Simulation summary

crystal  symmetry  system  theory  remark  result
cubic Ba$_2$MoCrO$_6$  Fm-3m, No. 225  aluminum-for-molybdenum substitution, 1 in every 4 substituted  HSE06  -  near-Fermi-level density of states (DOS, window half-width ≈ 0.4 eV) 0.068 states/eV per atom; spin polarization near the Fermi level -99.13 %; net μ$_{spin}$ per cell 11 Bohr magnetons; largest local spin magnetic moment μ$_{spin}$ 2.537 Bohr magnetons
tetragonal RhCo$_8$  I4/mmm, No. 139  neutral cobalt vacancy (next to 11 Co and 1 Rh), 27 atoms per supercell  HSE06  doubtful: the cells may be in different spin or electronic states, so their differences needn't come from the stated change  near-Fermi-level density of states (DOS, window half-width ≈ 0.4 eV) 0.346 states/eV per atom; spin polarization near the Fermi level -31.16 %; net μ$_{spin}$ per cell 47.28 Bohr magnetons; largest local spin magnetic moment μ$_{spin}$ 2.157 Bohr magnetons
orthorhombic Hf$_5$IrGa$_2$  Fmmm, No. 69  neutral interstitial xenon atom, 32 atoms per supercell  HISS  -  near-Fermi-level density of states (DOS, window half-width ≈ 0.4 eV) 0.574 states/eV per atom
MgTaNi2  P4/mmm  Nb substituting for Ta, 1 in 8  r2SCAN+SOC  -  near-Fermi-level density of states (DOS, window half-width ≈ 0.4 eV) 0.616 states/eV per atom
L10 NiFe  P4/mmm, No. 123  vanadium-for-nickel substitution, doped with 6.25% vanadium  r2SCAN+rVV10  doubtful  near-Fermi-level density of states (DOS, window half-width ≈ 0.4 eV) 0.646 states/eV per atom; spin polarization near the Fermi level -55.80 %; net μ$_{spin}$ per cell 52.43 Bohr magnetons; largest local spin magnetic moment μ$_{spin}$ 2.922 Bohr magnetons
orthorhombic Hf$_2$MoPtSi$_2$  Pmc2$_1$, No. 26  tin-for-silicon substitution (site 1 of 2), 1 in every 8 substituted  r2SCAN  -  near-Fermi-level density of states (DOS, window half-width ≈ 0.4 eV) 0.532 states/eV per atom
tetragonal Mg$_5$RhAg  P4/mmm, No. 123  -  HISS  -  near-Fermi-level density of states (DOS, window half-width ≈ 0.4 eV) 0.328 states/eV per atom
Y4TeSe2  R-3m  neutral Se interstitial, 28-atom cell  r2SCAN  -  near-Fermi-level density of states (DOS, window half-width ≈ 0.4 eV) 0.464 states/eV per atom